r2SCAN predicts that a dilute Y$_\text{Ti}$ center in Ti$_{4}$CN$_{3}$ [Pm$\bar{3}$m, no. 221] has a solution energy at the solubility limit of 1.22 eV and a ΔV on adding the solute of 9.5 Å³ per solute atom.
r2SCAN gives cobalt dissolved at low concentration in ε-FeSi (remark: it replaces Fe) a solution energy at the solubility limit of 0.09 eV, a ΔV on adding the solute of -0.7 Å³ per solute atom and a magnetic moment of the solute atom of 0.4 Bohr magnetons.
r2SCAN predicts that a dilute P solute in Sr2Cr3As2O2 [I4/mmm] (remark: it replaces As) has a solution energy at the solubility limit of -0.09 eV and a ΔV on adding the solute of -3.2 Å³ per solute atom.
r2SCAN predicts that a dilute Si solute in Ta2Ge [Pnma] (remark: it replaces Ge) has a solution energy at the solubility limit of 0.15 eV and a ΔV on adding the solute of -1.9 Å³ per solute atom.